According to r2SCAN+rVV10//rev-vdW-DF2, SiCl2 on the Si-terminated (110) surface of Mo3Si precovered with 8.9 C/nm² (cell cross-section 1.35 nm^2) (remark: the same calculation in rev-vdW-DF2 missed its lab check on clean surfaces; the surface itself rearranges; an adsorbed state may be short-lived; may include a further rebuilding of the surface) has an adsorption energy, with more negative values meaning stronger binding of -2.25 eV and an adsorption energy relative to that on the clean surface (positive = destabilized) of 0.42 eV.
According to ωB97M-V//r2SCAN+rVV10, C2H4 on the bare (110) surface of rutile TiO2 (undissociated, 0.87 molecules/nm²) (remark: depends on the slab's thickness) has an E_ad (negative values indicate attraction to the surface) of -0.65 eV.
At the rev-vdW-DF2 level, adsorbed Rh(acac)3 on RhAl(110) (Al/Rh termination) (acac: acetylacetonate) (remark: this method missed its lab check) shows an adsorption energy, with more negative values meaning stronger binding of -1.55 eV.
At the r2SCAN+rVV10 level, the CO/monoclinic WO3(001) adsorption system, bare surface (undissociated, 0.92 molecules/nm²) shows an E_ad (negative values indicate attraction to the surface) of -0.60 eV.
According to ωB97M-V//r2SCAN+rVV10, EtSH adsorbed on bare α-Al2O3(1-102) (undissociated, 0.82 molecules/nm²) (remark: not checked against measurements; at best metastable, as a reacted form is lower in r2SCAN+rVV10) has an E_ad (negative values indicate attraction to the surface) of -1.26 eV.
At the RPBE//rev-vdW-DF2 level, CH3CH(CH3)OH adsorbed on Mo(110) precovered with 8.0 Cl per nm² (1.12 nm² cell) (remark: the same calculation in rev-vdW-DF2 missed its lab check on clean surfaces; the layer rearranges into a higher form than its reference, and a lower one may exist) shows an adsorption energy, with more negative values meaning stronger binding of 0.69 eV and an adsorption energy relative to that on the clean surface (positive = destabilized) of 0.82 eV.
According to r2SCAN+rVV10//rev-vdW-DF2, CH3CH2OH on MeCp-covered Ir(111) (MeCp coverage 1.9 nm⁻²) (cell cross-section 1.61 nm^2) (remark: the same calculation in rev-vdW-DF2 missed its lab check on clean surfaces) has an adsorption energy, with more negative values meaning stronger binding of -0.80 eV.
At the r2SCAN+rVV10//rev-vdW-DF2 level, Zr(CH3)2Cp2 adsorbed on Al-terminated D023-ZrAl3(110) (remark: the same calculation in rev-vdW-DF2 missed its lab check) shows an adsorption energy, with more negative values meaning stronger binding of -0.85 eV and a formation energy relative to Zr(s), CH4(g) and H2(g) of 11.28 eV.
According to r2SCAN+rVV10//rev-vdW-DF2, atomic Cl adsorbed on Si-terminated NbSi2(10-12) precovered with 16.3 F per nm² (1.53 nm² cell) (remark: the same calculation in rev-vdW-DF2 missed its lab check on clean surfaces; the surface itself rearranges; the layer has a lower arrangement that the search missed; may include a further rebuilding of the surface) has an adsorption energy, with more negative values meaning stronger binding of -2.73 eV.
At the optB88-vdW//rev-vdW-DF2 level, Al(CH3)3 adsorbed on Al/Cu-terminated θ-CuAl2(101) (remark: the same calculation in rev-vdW-DF2 missed its lab check; some starts fell apart, so it may be short-lived) shows an adsorption energy, with more negative values meaning stronger binding of -0.90 eV and a formation energy relative to Al(s), CH4(g) and H2(g) of 0.92 eV.
At the HSE06-D3//r2SCAN+rVV10 level, MeOH adsorbed on β-Si3N4(0001) with 6.0 Si-H and 6.0 NH per nm² (undissociated, 0.67 molecules/nm²) (remark: not checked against measurements) shows an E_ad (negative values indicate attraction to the surface) of -0.50 eV.
According to rev-vdW-DF2//r2SCAN+rVV10, SiHMe3 adsorbed on GaN(0001), with NH2 on three in four of the top Ga atoms and NH3 on the rest (undissociated, 0.95 molecules/nm²) (remark: not checked against measurements; the slab has an unscreened polarization field) has an E_ad (negative values indicate attraction to the surface) of -0.32 eV.
At the ωB97M-V//r2SCAN+rVV10 level, Zr(NEtMe)4 adsorbed on hydroxylated β-Ga2O3(010), with 5.8 terminal OH and 5.8 bridging OH per nm² (undissociated, 0.49 molecules/nm²) (remark: not checked against measurements; at best metastable, as a reacted form is lower in r2SCAN+rVV10) shows an E_ad (negative values indicate attraction to the surface) of -1.66 eV.
According to rev-vdW-DF2//r2SCAN+rVV10, SiMe3(NHSiMe3) adsorbed on hydroxylated monoclinic HfO2(001), with 7.6 bridging OH per nm² (undissociated, 0.95 molecules/nm²) (remark: not checked against measurements) has an E_ad (negative values indicate attraction to the surface) of -0.85 eV.
At the r2SCAN+rVV10 level, BCl3 adsorbed on Si(111), with one OH on each top Si atom (coverage 0.87 per nm², intact) (remark: not checked against measurements; an idealized termination; a bond of the surface opens) shows an E_ad (negative values indicate attraction to the surface) of -1.05 eV.
At the optB88-vdW//rev-vdW-DF2 level, AlI3_ad on the CoAl(110) facet terminated by both Al and Co and already bearing CH2CHCH2 at a surface density of 3.3 nm⁻² (cell cross-section 0.91 nm^2) (remark: the same calculation in rev-vdW-DF2 missed its lab check on clean surfaces) shows an adsorption energy, with more negative values meaning stronger binding of -1.92 eV.